DFT results

With HSE06, we obtain for La2ZrO5 (Pnma) a calculated band gap Eg of 5.21 eV.
Calculations on WS2 on Mo0.75W0.25Se2 with HSE06 with r²SCAN's spin-orbit shift yield a calculated bandgap of Mo0.75W0.25Se2 of 1.78 eV and a calculated bandgap of WS2 of 2.04 eV.
Calculations on P63/mmc Ti(0001) on Fd-3m Mg2GeO4(111) with r²SCAN+rVV10 yield a minimum interfacial distance of 1.90 Å and an interface dipole potential of -1.21 eV.
With r²SCAN with HSE06 band edges, we obtain for Gd3Si5 on CdSe(0001) (remark: this method failed a lab check: a barrier's change between two contacts on one III–V crystal; this method failed a lab check: a barrier's change between two nitrides or other such compounds on Si or Ge; 4f levels left out) a Schottky barrier Φn of 0.641 eV and a Schottky barrier Φp of 0.774 eV.
Calculations on R-3m Sb(0001) on Fm-3m Na2Te(111) with r²SCAN+rVV10 (remark: this method failed a lab check: work of separation) yield a work of separation per unit area of 0.251 J m-2.
With r²SCAN with HSE06 band edges, we obtain for the HfB2/GaP(110) interface (remark: this method failed a lab check: a barrier's change between two contacts on one III–V crystal; this method failed a lab check: a barrier's change between two nitrides or other such compounds on Si or Ge) a Schottky barrier Φn of 0.910 eV and a Schottky barrier Φp of 1.32 eV.
Experimentally, the interface of GaN with Si has a valence band offset of 1.8 eV (in size) and a conduction band offset of 0.5 eV (in size). Calculations on the hexagonal GaN(11-20)/Si(110) interface, fit 3 with r²SCAN+rVV10 with HSE06 band edges yield a ΔEv (GaN relative to Si) of -1.88 eV and a ΔEc (GaN relative to Si) of 0.208 eV.
With r²SCAN+rVV10, we obtain for PbSb2O6(11-20) with a SrF2(111) overlayer a work of separation per unit area of 0.942 J m-2, a minimum interfacial distance of 2.01 Å and an interface dipole potential of -1.16 eV.
Calculations on LaErIr2(113) (P4/mmm) with PBEsol yield a vacuum work function of 3.02 eV.
Calculations on Fm-3m CaF2(111) on P-3m1 Pr2O3(0001), fit 3 with r²SCAN+rVV10 yield a work of separation per unit area of 0.736 J m-2, a minimum interfacial distance of 2.19 Å and an interface dipole potential of -0.706 eV.
Calculations on Ca4Bi3Sb (P3m1) with PBEsol yield a bulk modulus B0 of 36 GPa.
With r²SCAN with hybrid band edges, we obtain for the interface between a-P0.7La0.3O2.2 and GaN (remark: a learned potential made the glass; this method failed a lab check: barrier for electrons) a ΔEc (P0.7La0.3O2.2 relative to GaN) of 4.26 eV.
With r2SCAN, we obtain for the TaC/ZnS(110) interface a γ_int of 0.714 J m-2.
With r²SCAN+rVV10, we obtain for La2O2Te(103) with a ZnTe(110) overlayer, fit 2 a work of separation per unit area of 0.601 J m-2, a minimum interfacial distance of 2.00 Å and an interface dipole potential of 1.55 eV.
With r²SCAN+rVV10, we obtain for ZrAl3(001) with a NbSe2(0001) overlayer a work of separation per unit area of 1.54 J m-2, a minimum interfacial distance of 2.67 Å and a contact potential Vc of 1.55 eV.
Calculations on the Zn3Mo2O9(101)/ZnP2(001) interface, fit 2 with r²SCAN+rVV10 with HSE06 band edges yield a ΔEv (Zn3Mo2O9 relative to ZnP2) of -2.26 eV and a ΔEc (Zn3Mo2O9 relative to ZnP2) of 0.0181 eV.